dried non-crystalline SiO2 featuring exposed, strained Si sites and free OH groups at an areal density of 1.4 nm⁻², reaction SiH3Cl → SiH3* + Cl* (opening one of the surface's Si-O bonds), 1.45 nm² supercell, gas pressure 10 Pa by transition-state theory on optB88-vdW//r2SCAN+rVV10 (remark: r2SCAN+rVV10 missed its lab check on sticking probabilities; an unconfirmed saddle; one patch of a glass that a learned potential made; the product can fall back, so it assumes a further step that takes 1 s; the slab has a lower form; with estimated vibrations) -> log10(r_net / s⁻¹) per site at 150 °C, competing reactions neglected 1.8, log10(r_net / s⁻¹) per site at 250 °C, competing reactions neglected -0.1, log10(r_net / s⁻¹) per site at 350 °C, competing reactions neglected -2.1, log10(r_net / s⁻¹) per site at 450 °C, competing reactions neglected -3.6
amorphous HfO2 with 6.7 OH per nm², reaction O-H* + HfCp2Me2 → O-Hf(C5H5)Me2* + CpH (HfCp2Me2 = bis(cyclopentadienyl)dimethylhafnium) at a full inhibitor layer of butanethiol (bound by BuSH + OH* → C4H9S* + H2O; 3.3 per nm²), less one molecule per cell,, 1.19 nm² cell, gas at 10 Pa by transition-state theory on optB88-vdW//r2SCAN+rVV10 (remark: not checked against measurements; one patch of a glass that a learned potential made; with estimated vibrations) -> log10(r_net / s⁻¹) per site at 150 °C, competing reactions neglected -4.7, log10(r_net / s⁻¹) per site at 250 °C, competing reactions neglected -4.3, log10(r_net / s⁻¹) per site at 350 °C, competing reactions neglected -4.1
bare Cu(111), reaction MoO2Cl2 → MoO2Cl* + Cl* at a full inhibitor layer of acetic acid (bound by AcOH → C2H3O2* + ½ H2; 6.7 per nm²), 1.48 nm² cell, gas at 10 Pa by transition-state theory on r2SCAN+rVV10 (remark: not checked against measurements; from a constrained structure, not a true saddle; the inhibitors move aside, over an unknown barrier; the product can fall back, so it assumes a further step that takes 1 s; the top may be a constrained point on the way into the layer; with estimated vibrations) -> log10(r_net / s⁻¹) per site at 250 °C, competing reactions neglected -3.8, log10(r_net / s⁻¹) per site at 400 °C, competing reactions neglected -5.8, log10(r_net / s⁻¹) per site at 550 °C, competing reactions neglected -7.1
amorphous Al2O3 with 7.2 OH per 100 Å² of surface, reaction [C4H4N]* + MoO2Cl2 → Cl* + [C4H4N]MoO2Cl at a full inhibitor layer of pyrrole (bound by pyrrole + OH* → C4H4N* + H2O; 2.7 per nm²), 1.11 nm² supercell, gas pressure 10 Pa by transition-state theory on r2SCAN+rVV10 (remark: not checked against measurements; one patch of a glass that a learned potential made; the slab has a lower form; with estimated vibrations) -> log10(r_net / s⁻¹) per site at 250 °C, competing reactions neglected -3.9, log10(r_net / s⁻¹) per site at 400 °C, competing reactions neglected -3.3, log10(r_net / s⁻¹) per site at 550 °C, competing reactions neglected -2.9
bare Co(0001) surface, reaction [C5H7O2]* + Hf(NMe2)4 → NMe2* + [C5H7O2]Hf(NMe2)3* (Hf(NMe2)4 = tetrakis(dimethylamido)hafnium) at a full inhibitor layer of acetylacetone (enol) (bound by Hacac → C5H7O2* + ½ H2; 2.7 per nm²), 1.47 nm² supercell, gas pressure 10 Pa by transition-state theory on optB88-vdW//r2SCAN+rVV10 (remark: not checked against measurements; a higher saddle may lie on the way; an unconfirmed saddle; other bonds change too; the product can fall back, so it assumes a further step that takes 1 s; with estimated vibrations) -> log10(r_net / s⁻¹) per site at 150 °C, competing reactions neglected -26.4, log10(r_net / s⁻¹) per site at 250 °C, competing reactions neglected -24.9, log10(r_net / s⁻¹) per site at 350 °C, competing reactions neglected -23.8
clean TiN(100), reaction ZnEt2 → ZnEt* + Et* (ZnEt2 = diethylzinc), 1.16 nm² supercell, gas pressure 10 Pa by transition-state theory on r2SCAN+rVV10 (remark: this method missed its lab check on sticking probabilities; the product can fall back, so it assumes a further step that takes 1 s; with estimated vibrations) -> log10(r_net / s⁻¹) per site at 150 °C, competing reactions neglected -7.9, log10(r_net / s⁻¹) per site at 250 °C, competing reactions neglected -8.0, log10(r_net / s⁻¹) per site at 350 °C, competing reactions neglected -8.8, log10(r_net / s⁻¹) per site at 450 °C, competing reactions neglected -9.4
amorphous Si3N4 with 4.3×10¹⁴ cm⁻² NH2 and 4.3×10¹⁴ cm⁻² NH, reaction MoOF4 → MoOF3* + F* at a full inhibitor layer of acetic acid (bound by AcOH + NH2* → C2H3O2* + NH3; 4.3 per nm²), 1.16 nm² supercell, gas pressure 10 Pa by transition-state theory on optB88-vdW//r2SCAN+rVV10 (remark: not checked against measurements; from a constrained structure, not a true saddle; its edge-sharing tetrahedra may be unusually reactive; one patch of a glass that a learned potential made; other bonds change too; the product can fall back, so it assumes a further step that takes 1 s; the slab has a lower form; the true top may be higher; with estimated vibrations) -> log10(r_net / s⁻¹) per site at 250 °C, competing reactions neglected -0.4, log10(r_net / s⁻¹) per site at 400 °C, competing reactions neglected -2.5, log10(r_net / s⁻¹) per site at 550 °C, competing reactions neglected -4.4
bare Ru(0001), reaction SiH3(NiPr2) → SiH2(NiPr2)* + H* (SiH3(NiPr2) = (diisopropylamino)silane), 1.01 nm² cell, gas at 10 Pa by transition-state theory on r2SCAN+rVV10 (remark: this method missed its lab check on sticking probabilities; a lower, reacted state exists; an upper limit; no saddle was found; other bonds change too) -> log10(r_net / s⁻¹) per site at 150 °C, competing reactions neglected 4.3, log10(r_net / s⁻¹) per site at 250 °C, competing reactions neglected 4.3, log10(r_net / s⁻¹) per site at 350 °C, competing reactions neglected 4.3, log10(r_net / s⁻¹) per site at 450 °C, competing reactions neglected 4.2
bare W(110), reaction Mo(cht)(CO)3 → C10H7MoO3* + H* (by C-H scission; Mo(cht)(CO)3 = tricarbonyl(cycloheptatriene)molybdenum) at a full inhibitor layer of (dimethylamino)trimethylsilane (bound by SiMe3(NMe2) → SiC5H14N* + ½ H2; 2.0 per nm²), less one molecule per cell,, 1.48 nm² cell, gas at 10 Pa by transition-state theory on optB88-vdW//r2SCAN+rVV10 (remark: not checked against measurements; an unconfirmed saddle; assumes that the H is carried off; other bonds change too; with estimated vibrations) -> log10(r_net / s⁻¹) per site at 150 °C, competing reactions neglected 2.8, log10(r_net / s⁻¹) per site at 250 °C, competing reactions neglected 4.0, log10(r_net / s⁻¹) per site at 350 °C, competing reactions neglected 4.1
bare Mo(110) surface, reaction C2H3O* + H2 → C2H4O + H* at a full inhibitor layer of acetic acid (bound by AcOH → C2H3O* + O* + ½ H2; 3.9 per nm²), 1.54 nm² supercell, gas pressure 10 Pa by transition-state theory on rev-vdW-DF2//r2SCAN+rVV10 (remark: r2SCAN+rVV10 missed its lab check on layers' densities and losses; the loss may only thin the layer) -> log10(r_net / s⁻¹) per site at 150 °C, competing reactions neglected -4.8, log10(r_net / s⁻¹) per site at 250 °C, competing reactions neglected -2.5, log10(r_net / s⁻¹) per site at 350 °C, competing reactions neglected -1.1, log10(r_net / s⁻¹) per site at 450 °C, competing reactions neglected -0.3
Si(100)-(2×1), with one H on each dimer atom, reaction SnCl4 → SnCl3* + Cl* (opening one of the surface's Si-Si bonds), 1.18 nm² cell, gas at 10 Pa by transition-state theory on optB88-vdW//r2SCAN+rVV10 (remark: r2SCAN+rVV10 missed its lab check on sticking probabilities; other bonds change too; with estimated vibrations) -> log10(r_net / s⁻¹) per site at 150 °C, competing reactions neglected -8.1, log10(r_net / s⁻¹) per site at 250 °C, competing reactions neglected -6.5, log10(r_net / s⁻¹) per site at 350 °C, competing reactions neglected -5.4, log10(r_net / s⁻¹) per site at 450 °C, competing reactions neglected -5.3
OH-terminated 4H-SiC(0001) (one OH per surface Si atom), reaction O-H* + MoOCl4 → O-MoOCl3* + HCl, 0.98 nm² supercell, gas pressure 10 Pa by transition-state theory on rev-vdW-DF2//r2SCAN+rVV10 (remark: this method missed its lab check on sticking probabilities; a higher saddle may lie on the way; an electron probably moves on adsorption; on the hexagonally stacked one of this polytype's two terraces) -> log10(r_net / s⁻¹) per site at 150 °C, competing reactions neglected -9.5, log10(r_net / s⁻¹) per site at 250 °C, competing reactions neglected -8.0, log10(r_net / s⁻¹) per site at 350 °C, competing reactions neglected -6.9, log10(r_net / s⁻¹) per site at 450 °C, competing reactions neglected -6.2
AlN(0001) with three NH2 and one NH3 per four surface Al atoms, reaction N-H* + MoCp2H2 → N-MoH2(C5H5)* + CpH (MoCp2H2 = bis(cyclopentadienyl)dihydridomolybdenum), 1.00 nm² supercell, gas pressure 10 Pa by transition-state theory on HSE06-D3(BJ)//r2SCAN+rVV10 (remark: r2SCAN+rVV10 missed its lab check on sticking probabilities; other bonds change too; the polar slab has an unscreened field) -> log10(r_net / s⁻¹) per site at 150 °C, competing reactions neglected -33.4, log10(r_net / s⁻¹) per site at 250 °C, competing reactions neglected -27.1, log10(r_net / s⁻¹) per site at 350 °C, competing reactions neglected -22.8, log10(r_net / s⁻¹) per site at 450 °C, competing reactions neglected -19.7
bare C54-TiSi2(001) slab, reaction Ru(chd)(CO)3 → Ru(chd)(CO)2* + CO* (with further changes of bonds; Ru(chd)(CO)3 = tricarbonyl(1,3-cyclohexadiene)ruthenium), 1.57 nm² supercell, gas pressure 10 Pa by transition-state theory on optB88-vdW//r2SCAN+rVV10 (remark: r2SCAN+rVV10 missed its lab check on sticking probabilities; includes a rearrangement of the surface; other bonds change too; the adsorbed molecule has a nearly broken bond; the slab has a lower form; with estimated vibrations) -> log10(r_net / s⁻¹) per site at 150 °C, competing reactions neglected 4.0, log10(r_net / s⁻¹) per site at 250 °C, competing reactions neglected 4.1, log10(r_net / s⁻¹) per site at 350 °C, competing reactions neglected 3.9, log10(r_net / s⁻¹) per site at 450 °C, competing reactions neglected 3.8